Within r2SCAN meta-GGA, Ga₅InP₂As₄ [P3m1, no. 156] is found to have a formation energy per atom of -0.4 eV per atom.

ZnMnB [Cmmm, no. 65] was studied in GGA-PBEsol, where its near-Fermi-level density of states (DOS, window half-width ≈ 0.2 eV) equals 0.639 states/eV per atom, its spin polarisation near the Fermi level equals -8.41 % and its max. atomic spin moment ms equals 0.258 Bohr magnetons.

Sc5Ge3 [P63/mcm] (-1.5% biaxial strain in the (0001) plane) was studied in r2SCAN meta-GGA, where its lattice strain Δd/d0 of the (0001) planes equals 0.743 %.

Within r2SCAN+D3(BJ), C₄₂H₂₄N₁₆S₂ [P1̄, no. 2] is found to have a near-Fermi-level density of states (DOS, window half-width ≈ 0.4 eV) of 0.065 states/eV per atom, a GH of 5.83 GPa, a Hill Young's modulus EH of 15.31 GPa and a Poisson's ratio (Voigt–Reuss–Hill average) of 0.314.

Al₃AuCoPdHf₃ [P6̄, no. 174] was studied in BEEF-vdW, where its calculated band gap equals 0.0 eV.

C₈H₁₀Sb₂ [P2₁/c, no. 14] was studied in rVV10, where its lowest optical phonon frequency at Γ (imaginary shown as negative) equals 49.23 cm^-1.

IrTl₂Br₅ [P4/mmm, no. 123] was studied in WC (remark: doubtful), where its near-Fermi-level density of states (DOS, window half-width ≈ 0.2 eV) equals 0.703 states/eV per atom.

Within HSE06 hybrid DFT, Au₆PNbS₈ [P4̄m2, no. 115] is found to have a calculated band gap of 1.0 eV.

Within MS1, Al₄Ga₂Sb₅P [P3m1, no. 156] is found to have a direction-averaged hole mass mh (harmonic mean) of 0.157 mₑ and a median optical transition energy E_med of 3.857 eV.

CuMg₄S₅ [Immm, no. 71] was studied in r2SCAN meta-GGA, where its cell volume per atom equals 17 Å3/atom.

Bi₂WO₆ (bismuth tungstate) [C2/m, no. 12] was studied in GGA-PBEsol (remark: doubtful), where its CBM effective mass equals 2.22 mₑ.

Within HSE06 hybrid DFT, HfAc₂N₂S₂ [I4/mmm, no. 139] (uniaxial [001] strain of -1.5%) is found to have an a of 4.304 Å, a lattice parameter c of 14.89 Å, a volumetric mass density of 8.722 g/cc, an average nearest-neighbour interatomic distance of 2.466 Å, a shortest S nearest-neighbour distance of 2.603 Å and a distance from S to its farthest first-shell neighbor of 2.603 Å.

HFeOSe [Pm, no. 6] was studied in r2SCAN meta-GGA, where its a equals 5.914 Å, its lattice parameter c equals 6.067 Å, its volumetric mass density equals 4.540 g/cc, its average nearest-neighbour interatomic distance equals 1.620 Å, its conventional unit cell angle β equals 96.17 degrees and its shortest Fe nearest-neighbour distance equals 1.816 Å.

AuZnSb [P6₃mc, no. 186] was studied in DFT-LDA, where its near-Fermi-level density of states (DOS, window half-width ≈ 0.2 eV) equals 0.392 states/eV per atom.

C₃H₅Br₅NNb [Pna2₁, no. 33] was studied in r2SCAN+D3(BJ) (remark: without LO-TO splitting), where its maximum zone-center phonon frequency (no LO-TO splitting) equals 3140 cm^-1.

MoV₂Si₂ [P4/mbm, no. 127] was studied in PBEsol+SOC, where its near-Fermi-level density of states (DOS, window half-width ≈ 0.2 eV) equals 0.880 states/eV per atom.

LaCN₂Cl [P2₁/m, no. 11] (-1.2% isotropic strain within the (001) plane) was studied in revTPSS, where its E(ε) − E(0) equals 3.118 meV atom⁻¹ and its avg. in-plane stress (+ = tension) equals -2.483 GPa.

LuF₃ (lutetium fluoride) [Pm3̄m, no. 221] (uniaxial [001] strain of +2.4%) was studied in HSE06@PBE, where its calculated smallest direct gap equals 9.510 eV.

Co5Al4 [I4/mmm] (-1.5% biaxial strain in the (001) plane) was studied in GGA-PBEsol, where its near-Fermi-level density of states (DOS, window half-width ≈ 0.2 eV) equals 1.137 states/eV per atom, its spin polarisation near the Fermi level equals -43.08 %, its max. atomic spin moment ms equals 0.609 Bohr magnetons, its MCA energy (positive for easy-axis anisotropy) equals -0.031 meV atom⁻¹, its K_MCA (> 0 for an easy axis) equals -0.433 MJ/m³ and its orbital moment m_orb of the most strongly magnetic element equals 0.032 Bohr magnetons.

Within RPA@r2SCAN, B4N2PAs [Pmm2] is found to have a formation energy per atom of -0.1 eV per atom.

Within r2SCAN meta-GGA, Ca2Pt2Zn [Immm] is found to have a formation energy per atom of -1.0 eV per atom.

Within GGA-PBEsol, In₃Pt₂ [P3̄m1, no. 164] (uniaxial strain ∥ [0001]: -4.5%, transverse dimensions constant) is found to have a near-Fermi-level density of states (DOS, window half-width ≈ 0.2 eV) of 0.227 states/eV per atom, an E(ε) − E(0) of 32.67 meV atom⁻¹ and a longitudinal stress in uniaxial tension (+) or compression (−) of -12.60 GPa.

Ga4NPAs2 [Pmm2] was studied in HSE06 hybrid DFT, where its calculated band gap equals 0.8 eV.

CaK2Se2 [P-3m1] (-0.8% biaxial strain in the (10-10) plane) was studied in MS0 (remark: doubtful), where its direction-averaged hole mass mh (harmonic mean) equals 2.627 mₑ.

NbRu3O8 [C2/m] was studied in SevenNet-l3i5 (machine-learned potential), where its lowest optical phonon frequency at Γ (imaginary shown as negative) equals 77.74 cm^-1.

Within PET-OMat-S (machine-learned potential), InCoTiSc [P4mm, no. 99] is found to have a cell volume per atom of 18 Å3/atom.

Tl₃SbBr₆ [Fm3̄m, no. 225] was studied in LDA (VWN), where its CBM effective mass equals 0.16 mₑ.

ZnScMg [P4/nmm, no. 129] was studied in HSE06 hybrid DFT, where its calculated band gap equals 0.0 eV.

EuHCl (europium hydride chloride) [P4/nmm, no. 129] (uniaxial [110] strain of +1%) was studied in PBE0, where its calculated band gap equals 2.7 eV.

Within GGA-PBEsol, Ba₂P₂O₅ [P4/mmm, no. 123] (remark: without LO-TO splitting) is found to have a maximum zone-center phonon frequency (no LO-TO splitting) of 514 cm^-1.

Within r2SCAN meta-GGA, Al₃Sc₅ [I4/mcm, no. 140] is found to have a volumetric mass density of 2.981 g/cc, an average nearest-neighbour interatomic distance of 2.876 Å, an a of 11.23 Å, a lattice parameter c of 5.404 Å and a mean first-shell distance at the Sc site of 3.249 Å.

Sn₂CdSe₃ [I4/mmm, no. 139] was studied in HSE06 hybrid DFT, where its calculated band gap equals 0.0 eV.